{"formula": "hexagonal Ti₂Si (101̄0) surface", "sg": "P6₃/mmc", "case": "11.4 Å film", "xc": "DFT-PBEsol", "surface formation energy [J/m^2]": 2.57}
{"formula": "cubic ordered TaW₀.₅Mo₀.₅", "sg": "F4̄3m", "case": "neutral tungsten vacancy, 32-atom cell, from the pure elements", "xc": "DFT-PBEsol", "formation enthalpy [eV]": 4.37}
{"formula": "monoclinic Sr₂ZnGeN (0 1 0) surface", "sg": "P2₁/m", "case": "9.4 Å film", "xc": "WC", "work function [eV]": 3.20}
{"formula": "cubic Cr", "sg": "Pm3̄n", "case": "substitutional beryllium (12-fold site), 1 in 32", "xc": "DFT (r2SCAN)", "energy of substitution [eV]": 0.02}
{"formula": "orthorhombic Rb₃TaSe₂Po₂ (1 1 0) surface", "sg": "Fmm2", "case": "21.2 Å film", "xc": "DFT-PBEsol", "calculated direct band gap [eV]": 1.481}
{"formula": "hexagonal Ta₂CN (112̄0) surface", "sg": "P6̄m2", "case": "4.5 Å film", "xc": "DFT (r2SCAN)", "remark": "doubtful", "mean density of states in a window of roughly ±0.2 eV centred on E_F [states/eV per atom]": 0.663}
{"formula": "Mo2Ru5", "sg": "R-3m", "xc": "DFT (r2SCAN)", "formation energy [eV atom⁻¹]": 0.16}
{"formula": "BaAgGa3", "sg": "I4mm", "case": "neutral Ba vacancy, 25-atom cell", "xc": "DFT-PBEsol", "mean density of states in a window of roughly ±0.4 eV centred on E_F [states/eV per atom]": 0.454}